Computed values

Pb4La4Ti7O24 (No. 143), (10-10) face
functional: r2SCAN
E_surf: 1.08 J/m2

In3BrCl3 (No. 221), (100) face
functional: r²SCAN+rVV10
remark: perhaps lowered by a distortion
E_surf: 0.05 J/m2